DFT results

When Mg3Ti9O20 (P1) is calculated with r2SCAN+U, the magnetization is 0.032 T.

We ran r2SCAN+rVV10 on BaCuSnP (P4/nmm) and found that its Vzz at the Ba nucleus is -3.43 ×10²¹ V/m², its EFG asymmetry parameter η at the Ba site is 0.00, its Ba quadrupolar coupling constant CQ (absolute value) is 19.6 MHz, its highest ν_NQR(Ba) is 9.78 MHz, its Vzz at the Cu nucleus is 0.42 ×10²¹ V/m² and its EFG asymmetry parameter η at the Cu site is 0.00.

When Zr2Ni2InSb (I-42d) is calculated with r2SCAN meta-GGA, the hydrostatic pressure coefficient of the energy gap is 5.7 meV/GPa, the computed band-gap deformation potential dE_g/d ln V is -0.74 eV, the computed logarithmic volume derivative of the minimum direct bandgap is -0.74 eV and the bulk modulus under hydrostatic loading is 129 GPa.

When Sr3Mg4Pd4 (Immm) is calculated with r2SCAN meta-GGA, the colour parameter L* is 82, the a* is 2, the CIELAB b* (+ yellow, − blue) is 7 and the C* value in CIELAB color space is 7.